Computed values

amorphous SiO2 with 4.1 OH per nm², band of the antisymmetric Si-O stretch of O bonded to two Si (one mode per cell) at the reacting site after the step O-H* + SiMe3(OMe) → O-SiMe2(OMe)* + CH4, 1.5 nm² cell
functional: GGA-PBEsol
remark: not checked against measurements; one small patch, and a learned potential made the glass; the product may have lower forms
infrared intensity per cell for polarization perpendicular to the surface: 280 km/mol

(NH2 + H)/Si(100)-(2×1) with one pair on every dimer and all pairs oriented alike along the row, band of the rock of NH2 bonded to Hf and Si (one mode per cell) at the reacting site after the step N-H* + HfCl4 → N-HfCl3* + HCl, cell area 1.2 nm²
functional: r²SCAN+rVV10
remark: not checked against measurements; the product may have lower forms
infrared intensity per cell for polarization perpendicular to the surface: 0.2 km/mol

Ru(0001), with a quarter layer of O in hcp hollows (2×2), band of the bend of CH bonded to two C and Ru (the 3rd highest in wavenumber of 7 such; 2 modes per cell) at the reacting site after the step RuCp2 → Ru(C5H5)* + C5H5*, cell area 1.0 nm²
functional: GGA-PBEsol
remark: not checked against measurements; the product may have lower forms
infrared intensity per cell for polarization perpendicular to the surface: 0.0 km/mol

OH-terminated amorphous InGaZnO4 (6.9 OH nm⁻²), band of the bend of OH bonded to two Zn (the lower in wavenumber of 2 such; one mode per cell) at the reacting site before the step O-H* + O-SiH2(NHtBu)* → (O)2SiH2* + tBuNH2 (earlier: SiH2(NHtBu)2 binds at O-H and loses NHtBu as tBuNH2), cell area 1.2 nm²
functional: rev-vdW-DF2
remark: not checked against measurements; one small patch, and a learned potential made the glass; less sure, as it couples to atoms that were held
infrared intensity per cell for polarization perpendicular to the surface: 1.8 km/mol

amorphous Si3N4 surface carrying 4.3 × 10¹⁴ NH2/cm² and 4.3 × 10¹⁴ NH/cm², band of the scissor of NH2 bonded to Si (4 modes per cell) at the reacting site before the step N-H* + HfCl4 → N-HfCl3* + HCl, cell area 1.2 nm²
functional: rev-vdW-DF2
remark: not checked against measurements; one small patch, and a learned potential made the glass
infrared intensity per cell for polarization perpendicular to the surface: 88 km/mol